Computed values

We ran LDA on a S<sub>P</sub> center (next to 6 Nb) in ordered Ta<sub>0.25</sub>Nb<sub>0.75</sub>As<sub>0.5</sub>P<sub>0.5</sub> (Pmm2, no. 25) (with 25% sulfur) and found that its density of states within about 0.4 eV of the Fermi level is 0.319 states/eV per atom. When a (010)-oriented surface of rammelsbergite (nickel diarsenide) (Pnnm, no. 58) (5.8 Å slab) is calculated with GGA-PBE, the surface energy is 0.99 J/m2. When InGa<sub>2</sub>Al<sub>3</sub>N<sub>6</sub> (P3m1, no. 156) is calculated with GGA-PBEsol, the theoretical widest gap near the Fermi level is 1.064 eV and the theoretical gap between filled and empty levels is 1.064 eV. We ran PET-OMAD-S (machine-learned potential) on an ordered W<sub>0.6</sub>Mo<sub>0.4</sub>(110) slab (C2/m, no. 12) (4.2 Å slab) and found that its surface energy is 3.35 J/m2. When a V<sub>Ga</sub><sup>0</sup> center (next to 4 P) in ordered GaP<sub>0.4</sub>As<sub>0.4</sub>Sb<sub>0.2</sub> (Cm, no. 8) (30-atom host supercell) is calculated with vdW-DF-C09 (remark: doubtful: the moment doesn't fit the electron count, so bands are partly filled on this k-mesh), the net spin moment of the cell is 1.192 μB and the largest spin moment on one atom is 0.219 μB. In the lab, HfO2 (P21/c) shows a formation enthalpy of -1113 kJ/mol (monoclinic, 298 K). When monoclinic hafnium dioxide is calculated with GGA-PBE, the energy of formation is -3.57 eV/atom. When an ordered Zr<sub>0.2</sub>Ti<sub>0.8</sub>N(001) slab (Immm, no. 71) (15.1 Å slab) is calculated with MACE-MPA-0 (machine-learned potential), the surface energy is 2.40 J/m2. When ordered Hf<sub>0.5</sub>Zr<sub>0.5</sub>O<sub>2</sub> (P-4m2, no. 115) is calculated with PBE0@PBE, the theoretical widest gap near the Fermi level is 6.989 eV and the theoretical gap between filled and empty levels is 6.989 eV. When a neutral Sb-on-Te antisite (3-fold site) in a sheet of AsSbSTe2 (under +1.6% of biaxial strain in its plane, 35-atom cell) is calculated with GGA-PBE, the theoretical widest gap near the Fermi level is 1.002 eV and the theoretical gap between filled and empty levels is 0.000 eV. When Fe2Co2PtNi (Amm2) is calculated with GGA-PBEsol, the lattice constant a is 3.511 Å, the lattice constant b is 3.643 Å, the lattice constant c is 10.84 Å, the density is 11.57 g/cm³, the mean distance to the nearest neighbour is 2.496 Å and the shortest distance between two atoms is 2.474 Å. We ran MACE-MPA-0 (machine-learned potential) on Mg2GeSnN4 (Pc) and found that its energy of formation is -0.51 eV/atom. When TiGa<sub>3</sub>O<sub>6</sub> (R3, no. 146) is calculated with GGA-PBEsol, the density of states within about 0.4 eV of the Fermi level is 0.327 states/eV per atom, the spin polarisation near the Fermi level is 88.41 % and the largest spin moment on one atom is 0.587 μB.